Simulation summary

## KYbBr3 in Pm-3m
MACE-MPA-0 (machine-learned potential) results
average volume per atom: 37.0 A^3/atom

## AuRh7 in Fm-3m
GFN1-xTB (tight binding) results
Hill shear modulus: 52.49 GPa
polycrystalline Young's modulus (Hill): 143.6 GPa
C11: 259.9 GPa
C12: 142.2 GPa
C44: 48.64 GPa
Poisson's ratio νH in the Hill approximation: 0.368

## TaNiGe in Imm2
DFT (r2SCAN) results
average volume per atom: 14.1 A^3/atom

## ZrNbSe4 in P2/m, -1.5% uniaxial strain along [001]
r2SCAN+rVV10 results
lattice parameter a: 6.231 Å
b: 3.636 Å
c: 6.215 Å
density ρ: 5.898 g cm⁻³
mean distance to the closest neighbouring atom: 2.622 Å
shortest bond length from Zr to its first coordination sphere: 2.667 Å

## chrome carbide in Cmcm, +1.2% [010] uniaxial strain
optB86b-vdW results
DOS near EF (about ±0.2 eV): 0.735 states/eV per atom

## Ba2SrI6 in P-62m
r2SCAN+D3(BJ) results
electron band mass: 0.51 m_e

## Ba4AgAu2Bi in R-3m
DFT (r2SCAN) results
DOS near EF (about ±0.4 eV): 0.552 states/eV per atom

## Sr3N2 in C2/m, -3% uniaxial strain along [100]
DFT (r2SCAN) results
average volume per atom: 21.3 A^3/atom

## La4IrRh3Au2 in Cm, +2.25% [100] uniaxial strain
vdW-DF-cx results
DOS near EF (about ±0.2 eV): 0.680 states/eV per atom

## FeCo6Ni2 in Immm
MACE-MPA-0 (machine-learned potential) results
Hill shear modulus: 95.55 GPa
polycrystalline Young's modulus (Hill): 245.6 GPa
Poisson's ratio νH in the Hill approximation: 0.285
longitudinal sound velocity vl (polycrystalline): 6.014 km s⁻¹
transverse acoustic velocity vT in polycrystalline form: 3.296 km s⁻¹
Debye temperature from elastic constants: 491.2 K

## Fe3CoPdNi in P3m1
EAM (force field) results
remark: without LO-TO splitting
highest Γ-point phonon frequency: 274 1/cm

## InAlTe2 in Cm
DFT-PBEsol results
average volume per atom: 29.5 A^3/atom